formula, space group, method, result
Ag₅Au₁₂Al₂ intermetallic, Immm, r2SCAN, formation energy -0.14 eV per atom
TlAsF₆ (thallium hexafluoroarsenate), R3̄, r2SCAN, "electrons per atom (filled shells, Tl 6s) 2.0; band centre from the valence band top (filled shells, Tl 6s) -0.72 eV; electrons per atom (filled shells, Tl 6p) 0.3; band centre from the valence band top (filled shells, Tl 6p) -3.27 eV; electrons per atom (filled shells, As 4s) 0.6; band centre from the valence band top (filled shells, As 4s) -9.46 eV"
sodium lithium titanium fluoride NaLi₂TiF₈, P2/m, r2SCAN shifted to the HSE06 gap, refractive index at 589 nm (at 39° from c) 1.46; refractive index at 589 nm (along b) 1.48; refractive index at 589 nm (at 39° from a) 1.62
Chevrel-phase DyMo₆Se₈, -, r2SCAN, elastic constant (C11) 111 GPa; elastic constant (C12) 48.6 GPa; elastic constant (C13) 57.7 GPa; elastic constant (C33) 211 GPa; elastic constant (C44) 46.9 GPa; elastic constant (C14) 12.4 GPa
Sr₄N₂F₅, Immm, r2SCAN, states at the Fermi level per eV per atom of its element (Sr 4d) 0.13; states at the Fermi level per eV per atom of its element (N 2p) 0.52; states at the Fermi level per eV per atom of its element (F 2p) 0.009
LaCu₂Al₉ intermetallic, I4₁/amd, r2SCAN, field gradient Vzz (La) -1.66 ×10²¹ V/m²; field gradient's asymmetry (La) 0.00; quadrupole coupling size (La) 8.29 MHz; highest NQR line (La) 1.78 MHz; field gradient Vzz (Cu) -0.62 ×10²¹ V/m²; field gradient's asymmetry (Cu) 0.31
rubidium protactinium neptunium selenide Rb₂PaNp₂Se₆, C2/m, r2SCAN+rVV10 shifted to the HSE06 gap, refractive index at 589 nm (perpendicular to the ab plane) 2.18; refractive index at 589 nm (along b) 2.64; refractive index at 589 nm (along a) 3.08
La₄Sb₂AsSe, P2/m, r2SCAN+rVV10, mean interband ε2 from 800 to 2500 nm 1.5
Y₃AgGa₁₂ intermetallic, P4/mmm, r2SCAN, calculated band gap 0.00 eV
SrPd₅Bi₂ intermetallic, Immm, r2SCAN, "electrons per atom (filled shells, Pd 4d) 9.4; band centre from the Fermi level (filled shells, Pd 4d) -2.71 eV; electrons per atom (filled shells, Bi 6s) 1.7; band centre from the Fermi level (filled shells, Bi 6s) -11.44 eV; electrons per atom (filled shells, Bi 6p) 3.3; band centre from the Fermi level (filled shells, Bi 6p) -3.52 eV"
BaMn₂(PO₄)₂, C2, HSE06, sizes of the largest moments within atomic spheres (Mn) 4.14 μB
vanadium nickel boride V₃Ni₂₀B₆, Fm3̄m, r2SCAN, magnetisation 0.055 T; spin polarisation at Fermi level -4 %